Simulation summary

Formula & Symmetry & System & Functional & Result \\
\hline
Ca2PdC6 & P-3m1, #164 & - & r2SCAN & incompressibility 109 GPa \\
La2Te3O12 & C2/c, #15 & - & HSE06 & net magnetic moment μ 0.0 μ_B/atom \\
MgAl3PTe4 & P1, #1 & - & r2SCAN & formation enthalpy -0.7 eV per atom \\
U18Zr12C29 & Pm, #6 & NM calculation & r2SCAN & volume 14 Å^3/atom \\